Computed values

monoclinic Co5NiAl6 [P2/m] / MEAM (force field) / cell volume per atom: 12 Å3/atom
monoclinic Cu2HfS3 [P21/m] / r²SCAN+D3(BJ) / cell volume per atom: 19 Å3/atom
triclinic ZrSnGeSiO8 [P1] / MACE-MPA-0 (machine-learned potential) / cell volume per atom: 21 Å3/atom
triclinic La5Lu3Si8O28 [P1] / GGA-PBEsol / cell volume per atom: 13 Å3/atom